Calculated properties

SnPtO4 (Cmmm), (010) surface, 9.9 Å film by r²SCAN (remark: doubtful) -> E_vac − E_F 6.17 eV
MnCoAlB2 (Amm2, no. 38), (0 1 0) slab, thickness t = 10.1 Å by PBEsol -> E_vac − E_F 4.89 eV
Co4ZnGa3 (R-3m), (11-20) surface, 10.0 Å film by HISS (remark: doubtful: the cells may be in different spin or electronic states, so their differences needn't come from the stated change) -> E_vac − E_F 4.61 eV
ZrRu2Si2 (I4/mmm, no. 139), (1 0 0) slab, thickness t = 8.1 Å by vdW-DF-cx -> E_vac − E_F 4.86 eV
Hf2Te (C2/m, no. 12), (1 0 0) slab, thickness t = 15.1 Å by r²SCAN -> E_vac − E_F 4.00 eV
Pd4Ni (I4/mmm), (101) surface, 8.1 Å film by MS1 -> E_vac − E_F 4.44 eV
La2ScAg (P4mm), (110) surface, 10.0 Å film by PBEsol -> E_vac − E_F 3.08 eV
Sc5Cu4Al (P4/mmm, no. 123), (1 1 0) slab, thickness t = 9.1 Å by PBEsol -> E_vac − E_F 3.63 eV
Pt5PdZn4 (P4/mmm), (110) surface, 7.9 Å film by HSE06 -> E_vac − E_F 4.91 eV
IrB, (100) surface slab, approximately 8 Å thick, with Co on the outermost Ir sites by HSE06 (remark: doubtful) -> E_vac − E_F 4.70 eV
La2Zr3Zn2 (R3m, no. 160), (11-20) slab, thickness t = 10.2 Å by vdW-DF-cx -> E_vac − E_F 2.41 eV
ErPd2Si2 (I4/mmm, no. 139), (1 0 0) slab, thickness t = 8.2 Å by PBEsol -> E_vac − E_F 4.24 eV